Cd₂Te₃O₈ [P1, #1]
functional: DFT-r2SCAN
bulk elastic modulus: 29 GPa

Hf₂(CN₂)F₆ [P4/mbm, #127]
functional: DFT-r2SCAN
bulk elastic modulus: 95 GPa

Pr₂FeAlN₄ [P2₁/m, #11]
functional: DFT-r2SCAN
bulk elastic modulus: 164 GPa

zinc-blende SnGe
functional: r²SCAN+rVV10
bulk elastic modulus: 57 GPa

Hg2CdTe2S [Cmc21]
functional: r²SCAN+rVV10
bulk elastic modulus: 48 GPa

palladium pyrophosphate [C2/c, #15]
functional: DFT-r2SCAN
bulk elastic modulus: 62 GPa

LiNi₄H₅ [I4/m, #87]
functional: DFT-r2SCAN
bulk elastic modulus: 161 GPa

KBaYWO₆ [P4₂/mmc, #131]
functional: r²SCAN+rVV10
bulk elastic modulus: 151 GPa

Fe₃Sn₂S₂ [R3̄m, #166]
functional: DFT-r2SCAN
bulk elastic modulus: 77 GPa

V₁₁RuSi₄ [I4̄2m, #121]
functional: DFT-r2SCAN
bulk elastic modulus: 218 GPa

Ta₄Ge₃As₅ [P4̄2m, #111]
functional: DFT-PBEsol
bulk elastic modulus: 158 GPa

KMgHF₂ [P2/m, #10]
functional: r²SCAN+rVV10
bulk elastic modulus: 62 GPa